First-principles data

MgCePd<sub>2</sub>P<sub>2</sub> (P-3m1) / PBEsol / volume per atom 17 A^3/atom